When MnIrCoSi (Imm2) is calculated with DFT-HSE06, the net spin moment is 1.25 μ_B/atom.

When the (001) surface of Ti2CrCN2 (Immm) (13.3 Å film) is calculated with DFT-r2SCAN, the net spin moment is 0.43 μ_B/atom.

We ran DFT-r2SCAN on a (110)-oriented GdNbO<sub>4</sub> surface (C2/c) (film 4.8 angstroms in thickness) and found that its net spin moment is 1.17 μ_B/atom.

We ran DFT-HSE06 on a thin film exposing the (001) face of FeNi<sub>2</sub> (approximately 9 Å thick, with Co on the outermost Fe sites) and found that its net spin moment is 1.42 μ_B/atom.